Relaxed structures from a DFT study of CC(O)CHC(C)O adsorbed on Al/Cu-terminated η2-CuAl(001) (axes b < c < a)

They can include metastable forms and reference structures, such as a clean host or a free molecule. Learned potentials proposed many of the starting structures, and made any amorphous part.

A slab (Al60C5Cu55HO2), relaxed in rev-vdW-DF2 with the first 80 atoms held:
123
Lattice="11.861 0 0 -5.7262 10.3872 0 0 0 27.5" pbc="T T F"
Al 3.222 1.439 6
Cu 5.719 1.651 6.026
Al -0.295 3.516 6
Cu 2.202 3.728 6.026
Al 8.048 5.594 6
Cu -1.315 5.806 6.026
Al 4.531 7.671 6
Cu 7.028 7.883 6.026
Al 1.013 9.749 6
Cu 3.511 9.961 6.026
Al 8.217 1.863 6.053
Al 4.699 3.94 6.053
Al 1.182 6.018 6.053
Al -2.335 8.095 6.053
Al 6.008 10.173 6.053
Cu 1.074 1.818 7.314
Cu 9.417 3.895 7.314
Cu 5.9 5.973 7.314
Cu 2.382 8.05 7.314
Cu -1.135 10.128 7.314
Cu 10.333 1.429 7.399
Cu 6.815 3.507 7.399
Cu 3.298 5.584 7.399
Cu -0.219 7.662 7.399
Cu -3.737 9.739 7.399
Al 5.745 1.694 8.638
Al 2.228 3.772 8.638
Al -1.29 5.849 8.638
Al 7.054 7.926 8.638
Al 3.536 10.004 8.638
Al 2.954 0.985 8.86
Al -0.563 3.063 8.86
Al 7.78 5.14 8.86
Al 4.263 7.217 8.86
Al 0.745 9.295 8.86
Al 0.163 0.276 9.083
Al 8.507 2.353 9.083
Al 4.989 4.431 9.083
Al 1.472 6.508 9.083
Al -2.046 8.586 9.083
Cu 7.436 0.541 10.321
Cu 3.919 2.618 10.321
Cu 0.401 4.696 10.321
Cu -3.116 6.773 10.321
Cu 5.227 8.851 10.321
Cu 4.834 0.152 10.406
Cu 1.317 2.229 10.406
Cu -2.201 4.307 10.406
Cu 6.143 6.384 10.406
Cu 2.625 8.462 10.406
Al 9.552 0.107 11.668
Cu 0.189 0.319 11.694
Al 2.686 0.531 11.72
Al 6.035 2.185 11.668
Cu 8.532 2.397 11.694
Al -0.832 2.608 11.72
Al 2.517 4.262 11.668
Cu 5.015 4.474 11.694
Al 7.512 4.686 11.72
Al -1 6.34 11.668
Cu 1.497 6.551 11.694
Al 3.995 6.763 11.72
Al -4.518 8.417 11.668
Cu -2.02 8.629 11.694
Al 0.477 8.841 11.72
Cu 7.404 0.486 12.982
Cu 3.886 2.564 12.982
Cu 0.369 4.641 12.982
Cu -3.148 6.718 12.982
Cu 5.195 8.796 12.982
Cu 4.802 0.097 13.067
Cu 1.284 2.175 13.067
Cu -2.233 4.252 13.067
Cu 6.111 6.33 13.067
Cu 2.593 8.407 13.067
Al 0.214 0.362 14.305
Al 8.557 2.44 14.305
Al 5.04 4.517 14.305
Al 1.523 6.595 14.305
Al -1.995 8.672 14.305
Al 2.282 3.825 14.511
Al -1.26 5.922 14.516
Al 7.097 8.019 14.504
Al 5.791 1.722 14.585
Al 3.521 10.021 14.591
Al 2.955 1.026 14.726
Al 7.795 5.196 14.732
Al 4.312 7.222 14.721
Al -0.538 3.121 14.751
Al 0.753 9.339 14.78
Cu 10.229 1.275 15.996
Cu 3.254 5.408 16.047
Cu 7.663 0.896 16.116
Cu 6.867 3.33 16.067
Cu 0.668 5.103 16.127
Cu -2.894 7.232 16.136
Cu -0.319 7.515 16.066
Cu 5.414 9.235 16.084
Cu -3.925 9.662 16.096
Cu 4.247 3.031 16.152
Al 5.471 5.087 17.113
Al -1.702 9.306 17.124
Cu 3.011 1.151 17.238
Cu 7.938 5.272 17.237
Al 1.887 7.107 17.154
Cu 4.357 7.321 17.231
Al 2.118 3.413 17.318
Al -1.5 5.517 17.3
Al 6.806 7.545 17.287
Cu -0.298 3.333 17.379
Cu 0.788 9.265 17.362
Al 5.439 1.372 17.509
Al 0.573 0.9 17.621
Al 3.243 9.521 17.565
Al 8.857 3.05 17.845
C 10.489 1.854 17.923
C 7.018 0.522 18.271
C 10.502 0.818 18.916
C 8.045 1.041 19.044
O 11.679 0.266 19.189
C 9.269 0.214 19.333
O 8.088 2.353 19.334
H 3.553 9.926 20.196

A slab (Al60C5Cu55HO2), relaxed in rev-vdW-DF2 with the first 80 atoms held:
123
Lattice="11.861 0 0 -5.7262 10.3872 0 0 0 27.5" pbc="T T F"
Al 3.222 1.439 6
Cu 5.719 1.651 6.026
Al -0.295 3.516 6
Cu 2.202 3.728 6.026
Al 8.048 5.594 6
Cu -1.315 5.806 6.026
Al 4.531 7.671 6
Cu 7.028 7.883 6.026
Al 1.013 9.749 6
Cu 3.511 9.961 6.026
Al 8.217 1.863 6.053
Al 4.699 3.94 6.053
Al 1.182 6.018 6.053
Al -2.335 8.095 6.053
Al 6.008 10.173 6.053
Cu 1.074 1.818 7.314
Cu 9.417 3.895 7.314
Cu 5.9 5.973 7.314
Cu 2.382 8.05 7.314
Cu -1.135 10.128 7.314
Cu 10.333 1.429 7.399
Cu 6.815 3.507 7.399
Cu 3.298 5.584 7.399
Cu -0.219 7.662 7.399
Cu -3.737 9.739 7.399
Al 5.745 1.694 8.638
Al 2.228 3.772 8.638
Al -1.29 5.849 8.638
Al 7.054 7.926 8.638
Al 3.536 10.004 8.638
Al 2.954 0.985 8.86
Al -0.563 3.063 8.86
Al 7.78 5.14 8.86
Al 4.263 7.217 8.86
Al 0.745 9.295 8.86
Al 0.163 0.276 9.083
Al 8.507 2.353 9.083
Al 4.989 4.431 9.083
Al 1.472 6.508 9.083
Al -2.046 8.586 9.083
Cu 7.436 0.541 10.321
Cu 3.919 2.618 10.321
Cu 0.401 4.696 10.321
Cu -3.116 6.773 10.321
Cu 5.227 8.851 10.321
Cu 4.834 0.152 10.406
Cu 1.317 2.229 10.406
Cu -2.201 4.307 10.406
Cu 6.143 6.384 10.406
Cu 2.625 8.462 10.406
Al 9.552 0.107 11.668
Cu 0.189 0.319 11.694
Al 2.686 0.531 11.72
Al 6.035 2.185 11.668
Cu 8.532 2.397 11.694
Al -0.832 2.608 11.72
Al 2.517 4.262 11.668
Cu 5.015 4.474 11.694
Al 7.512 4.686 11.72
Al -1 6.34 11.668
Cu 1.497 6.551 11.694
Al 3.995 6.763 11.72
Al -4.518 8.417 11.668
Cu -2.02 8.629 11.694
Al 0.477 8.841 11.72
Cu 7.404 0.486 12.982
Cu 3.886 2.564 12.982
Cu 0.369 4.641 12.982
Cu -3.148 6.718 12.982
Cu 5.195 8.796 12.982
Cu 4.802 0.097 13.067
Cu 1.284 2.175 13.067
Cu -2.233 4.252 13.067
Cu 6.111 6.33 13.067
Cu 2.593 8.407 13.067
Al 0.214 0.362 14.305
Al 8.557 2.44 14.305
Al 5.04 4.517 14.305
Al 1.523 6.595 14.305
Al -1.995 8.672 14.305
Al 5.794 1.771 14.499
Al -1.305 5.927 14.493
Al 7.117 8.016 14.498
Al 2.253 3.751 14.597
Al 3.542 10.024 14.594
Al 3.011 0.984 14.736
Al -0.598 3.08 14.705
Al 7.785 5.185 14.726
Al 4.301 7.231 14.744
Al 0.755 9.352 14.771
Cu 0.566 5.027 15.898
Cu 3.251 5.389 16.043
Cu -0.307 7.488 16.036
Cu 7.707 0.98 16.14
Cu 10.264 1.279 16.111
Cu 4.181 2.996 16.092
Cu 6.745 3.356 16.056
Cu 5.479 9.305 16.136
Cu -3.809 9.593 16.098
Cu -2.883 7.203 16.166
Al 8.936 3.068 17.137
Al -1.564 9.283 17.122
Al 0.633 1.012 17.16
Cu -0.425 3.22 17.221
Cu 7.868 5.28 17.228
Cu 4.238 7.414 17.177
Al 6.702 7.434 17.197
Cu 3.077 1.144 17.253
Al 5.555 1.292 17.302
Al -1.477 5.476 17.289
Cu 0.94 9.406 17.294
Al 5.421 4.867 17.487
Al 2.098 3.53 17.582
Al 1.466 6.688 17.579
Al 3.477 10.039 17.7
C 2.443 8.295 18.02
C 2.577 5.286 18.358
C 3.752 5.719 19.048
C 3.403 8.269 19.086
O 4.791 4.844 19.172
O 3.93 9.48 19.408
C 4.067 7.061 19.486
H 4.961 7.166 20.105
